Task: estimate the LDA+SOC result for CsKGe₂I₆ in R3m.
Answer: harmonic mean of the directional hole effective masses 0.203 m_0

Q: What does PBE give for Mg₆Al₃BS₁₂ in Pm (remark: doubtful)?
A: The harmonic mean of the directional hole effective masses is 1.172 m_0.

Q: What does r2SCAN give for WSO₆ in R-3?
A: The harmonic mean of the directional hole effective masses is 2.809 m_0.

Task: estimate the PBE+D3(BJ) result for a sheet of BiSbSTe2 in R3m (1 layer).
Answer: harmonic mean of the directional hole effective masses 0.282 m_0

Task: estimate the WC result for chloromagnesite (MgCl₂).
Answer: harmonic mean of the directional hole effective masses 1.232 m_0

Q: What does PBEsol+D3(BJ) give for Zn₄TeSeS₂ in P-42m?
A: The harmonic mean of the directional hole effective masses is 0.269 m_0, the Hill shear modulus is 27.14 GPa, the aggregate Young's modulus Y (VRH) is 72.17 GPa, the max. Γ phonon freq. (computed cell) is 300.4 1/cm, the formation energy referenced to the P-43m phases of Zn₄Te₃Se and Zn₄SeS₃ is 33.18 meV atom⁻¹ and the Hill-averaged Poisson ratio is 0.330.

Task: estimate the r2SCAN result for InSc₄GaN₆ in Cmmm (remark: doubtful).
Answer: harmonic mean of the directional hole effective masses 0.506 m_0

In the lab, CdS (hexagonal, P63mc) shows a shear modulus of 15 GPa (293 K, polycrystal average from single-crystal data) and a Young's modulus of 42 GPa (polycrystal, 293 K). In the lab, CdS (wurtzite, P63mc) shows a hole mass of 0.8 m_e.
Task: estimate the PBEsol result for hawleyite (CdS).
Answer: harmonic mean of the directional hole effective masses 0.264 m_0, Hill shear modulus 17.51 GPa, aggregate Young's modulus Y (VRH) 47.98 GPa, elastic constant C11 74.21 GPa, elastic constant C12 54.92 GPa and elastic constant C44 26.10 GPa